Computed values

When a (100)-oriented orthorhombic Ag<sub>3</sub>Sn surface [Pmmn, No. 59] (7.1 Å thin film) is calculated with DFT (LDA), the surface energy γ is 0.9 J m⁻².
We ran DFT-PBE on a (11-20)-oriented rhombohedral ZnGeCSe surface [R3m, No. 160] (3.5 Å thin film) and found that its surface energy γ is 0.4 J m⁻².
We ran DFT-PBEsol on a (11-20)-oriented rhombohedral MgZnTe<sub>2</sub> surface [R3m, No. 160] (4.4 Å thin film) and found that its surface energy γ is 0.3 J m⁻².
We ran PET-MAD-S 1.6 (machine-learned potential) on a (10-10)-oriented rhombohedral Mg<sub>5</sub>Au surface [R32, No. 155] (7.7 Å thin film) and found that its surface energy γ is 0.7 J m⁻².